Q: What does r²SCAN give for a neutral missing zirconium atom (13-fold site) in ordered Hf2.5Zr1.5N (space group C2/c) (40-atom supercell)?
A: The average outward movement of the atoms coordinating the defect site is 0.095 Å and the largest atomic shift in the host crystal is 0.110 Å.

Task: estimate the r²SCAN+SOC result for arsenic substituting for oxygen (site 3 of 3) in SnTaO3 (space group C2) (16.7% As doping).
Answer: calculated HOMO-LUMO gap 0.000 eV

Q: What does HSE give for the (0 0 1) surface plane of YIrGa (space group Pnma) (thickness t = 11.5 Å) (remark: doubtful: it includes the strain energy of another functional's geometry)?
A: The specific surface energy is 1.58 J/m².

Q: What does DFT-LDA give for a (10-10) film of Zr3O (with a thickness of about 8 Å)?
A: The electronic density of states near the Fermi level (within about 0.2 eV) is 0.808 states/eV per atom.